First-principles data

SiO2/4H-SiC(1-100) interface, C atom (bonded to 3 Si at 1.78 to 1.79 Å; 3.4 Å from the defect's centre; 1.2 Å into the 4H-SiC from the interface) at interstitial C (charge -1; spin moment 1 μB; 1.2 Å into the amorphous SiO2 from the interface) in a stack
functional: DFT-HSE06
remark: one small model of the interface
ground-state intrinsic atomic orbital (IAO) charge on the carbon atom: -1.21 e